First-principles data

formula & space group & case & method & remark & surface energy [J/m2] \\
\hline
Ta2Ru3Al (1 1 0) & P4/mmm, no. 123 & 8.8-Å-thick slab & MACE-MPA-0 (machine-learned potential) & - & 2.1 \\
Ti2WCu & P4/mmm & (110) surface, 8.9 Å film & DFT-PBEsol & - & 2.4 \\
CaGa2Sn (0 0 1) & Pnma, no. 62 & 11.3-Å-thick slab & AM05 & doubtful: it includes the strain energy of another functional's geometry & 0.6 \\
Au5Ag6Ga (0 0 1) & Immm, no. 71 & 11.9-Å-thick slab & r²SCAN+SOC & doubtful: it includes the strain energy of another functional's geometry & 1.0 \\
Sr2SnSb2 & P4/mbm & (100) surface, 4.1 Å film & r²SCAN+SOC & - & 0.5 \\
Sr2Ag2In (0 1 0) & C2/c, no. 15 & 12.2-Å-thick slab & DFT-PBEsol & - & 0.8 \\
RhCo3 (3 1 1) & Pm-3m, no. 221 & 5.4-Å-thick slab & DFT-HSE06 & doubtful: it includes the strain energy of another functional's geometry & 2.0 \\
FeAs4 (0 0 1) & C2/m, no. 12 & 4.6-Å-thick slab & rev-vdW-DF2 & doubtful: it includes the strain energy of another functional's geometry & 1.1 \\
Sc2TaNbGe2 (0 0 1) & P-4m2, no. 115 & 7.4-Å-thick slab & DFT (LDA) & doubtful: it includes the strain energy of another functional's geometry & 1.2 \\
MgW4Ir5 & P4/mmm & (110) surface, 5.9 Å film & HISS & doubtful: it includes the strain energy of another functional's geometry & 3.6 \\
Co2GaAl (1 1 0) & Fm-3m, no. 225 & 6.0-Å-thick slab & DFT-HSE06 & doubtful: it includes the strain energy of another functional's geometry & 2.2 \\
Pt2PdSn6 & P-3m1 & (10-10) surface, 15.7 Å film & DFT-HSE06 & doubtful: it includes the strain energy of another functional's geometry & 0.8 \\
BaCaAg2Zn2 (11-20) & P-3m1, no. 164 & 7.0-Å-thick slab & SevenNet-l3i5 (machine-learned potential) & - & 0.5 \\
chalcopyrite InGaSb2 (1 1 0) & - & 8.9-Å-thick slab & WC & doubtful: it includes the strain energy of another functional's geometry & 0.5 \\
SnHgS2 (11-20) & P-3m1, no. 164 & 7.3-Å-thick slab & TM & doubtful: it includes the strain energy of another functional's geometry & 0.4 \\
Na2CdSnS4 (1 0 0) & I-4, no. 82 & 16.1-Å-thick slab & DFT-PBEsol & - & 0.4 \\
La3Zn2Ga (1 0 0) & Cmmm, no. 65 & 7.8-Å-thick slab & mBEEF & doubtful: it includes the strain energy of another functional's geometry & 0.8 \\
InGa4As2Sb3 & R3m & (11-20) surface, 4.3 Å film & PET-MAD-S 1.6 (machine-learned potential) & - & 0.5 \\
Nb4VMn5 (1 0 1) & P4/mmm, no. 123 & 8.8-Å-thick slab & r²SCAN+rVV10 & doubtful: it includes the strain energy of another functional's geometry & 3.7 \\
CaPdAs2 & Cmcm & (001) surface, 4.6 Å film & HSE03 & doubtful: it includes the strain energy of another functional's geometry & 0.5 \\
SrCa5S6 (0 1 0) & C2/m, no. 12 & 6.0-Å-thick slab & DFT-HSE06 & - & 1.1 \\
Pt5Ge (1 1 0) & C2/m, no. 12 & 4.5-Å-thick slab & DFT-r2SCAN & - & 1.5 \\
Co2PdNi (11-20) & P-6m2, no. 187 & 5.1-Å-thick slab & vdW-DF2 & doubtful: it includes the strain energy of another functional's geometry & 1.5 \\
BaFeP (1 0 0) & P4/nmm, no. 129 & 13.3-Å-thick slab & PET-OMat-S (machine-learned potential) & - & 0.7 \\